{"compound": "InGa4P2As3", "space_group": "Imm2", "method": "r2SCAN meta-GGA", "mean electron effective mass [m_e]": 0.07}